Computed values

NaMnCrO4 (P4122)
functional: r²SCAN+U
ΔEf: -2.10 eV atom⁻¹

Th(PO2F2)(PO4) (P21/c)
functional: r²SCAN+rVV10
ΔEf: -3.10 eV atom⁻¹